Calculated properties

At the r2SCAN+SOC level, a substitutional Ag impurity at the In site (Ag_In) (8-fold site) in In4YLa3 (space group P4/mmm) (1 in 16) (remark: doubtful: it includes the strain energy of another functional's geometry) shows a substitutional energy of 0.80 eV.
At the rVV10 level, a substitutional Ge impurity at the Si site (Ge_Si) (next to 1 Si and 3 Te) in Si2Te2I (space group P-1) (1 in 12) shows a substitutional energy of 0.11 eV.
According to DFT (LDA), a substitutional Co impurity at the Cu site (Co_Cu) in Cu2Pd3W (space group P4/mmm) (1 in 8) (remark: doubtful: it includes the strain energy of another functional's geometry) has a substitutional energy of 0.82 eV.
According to SevenNet-l3i5 (machine-learned potential), a substitutional Sn impurity at the Sb site (Sn_Sb) in Ag3SbTe4 (space group Pmn21) (1 in 4) has a substitutional energy of -0.51 eV.
At the DFT-PBEsol level, a substitutional Ag impurity at the Zn site (Ag_Zn) (site 5 of 5) in Zn5CdS2Se4 (space group P1) (1 in 10) shows a substitutional energy of 1.86 eV.
According to DFT-PBEsol, Zn substituting for Hg in Pd5HgP (space group P4/mmm) (1 in 4) has a substitutional energy of -0.56 eV.
At the DFT (LDA) level, a substitutional Hg impurity at the Zn site (Hg_Zn) in beta-ZnC2O4 (1 in 6) (remark: doubtful: it includes the strain energy of another functional's geometry) shows a substitutional energy of 2.88 eV.
According to DFT-r2SCAN, a substitutional P impurity at the S site (P_S) (site 1 of 3) in a sheet of SnZrTeS3 (1 in 18) has a substitutional energy of 2.11 eV.
According to SCAN+rVV10, a substitutional Sn impurity at the In site (Sn_In) in BiIn (space group P-6m2) (1 in 18) (remark: doubtful: it includes the strain energy of another functional's geometry) has a substitutional energy of -0.10 eV.
According to MACE-MPA-0 (machine-learned potential), Mg substituting for Ba (site 1 of 2) in BaTiO3 (space group C2221) (1 in 6) has a substitutional energy of 1.93 eV.
According to DFT (LDA), a substitutional Hg impurity at the In site (Hg_In) (site 3 of 3) in AlIn6PSb6 (space group P1) (1 in 12) (remark: doubtful: it includes the strain energy of another functional's geometry) has a substitutional energy of 0.69 eV.
According to DFT-HSE06, W substituting for Nb in Nb3Rh (space group Pm-3n) (1 in 24) has a substitutional energy of 0.73 eV.
According to PET-OMAD-S (machine-learned potential), a substitutional Na impurity at the Ca site (Na_Ca) in Al2LaCaSi2 (space group P-3m1) (1 in 4) has a substitutional energy of 1.52 eV.
At the AM05 level, Pb substituting for Bi (site 2 of 2) in Bi2O2ClBr (space group P4mm) (1 in 8) (remark: doubtful: it includes the strain energy of another functional's geometry) shows a substitutional energy of 1.25 eV.
At the PET-MAD-S 1.6+D3(BJ) (machine-learned potential) level, a substitutional Ag impurity at the Mg site (Ag_Mg) (site 1 of 3) in Mg3K2SiP4 (space group C2) (1 in 9) shows a substitutional energy of 2.15 eV.
At the DFT-PBEsol level, a substitutional Ge impurity at the As site (Ge_As) (next to 3 Ir and 6 Zr) in IrZrAs (space group P31m) (1 in 9) shows a substitutional energy of -0.11 eV.